1. chalcopyrite magnesium silicon nitride, (110) facet, t_film = 8.2 Å: PBE electron affinity 2.83 eV
2. Zn3SO2 in Cmc21, (110) surface, 10.4 Å film: PBE0@PBE ionisation energy 7.94 eV
3. TaW, (100) film, about 11 Å thick: PBEsol vacuum work function 4.11 eV
4. TaVC2 in P4/mmm, tetragonal, (110) facet, t_film = 8.7 Å: PBEsol vacuum work function 3.81 eV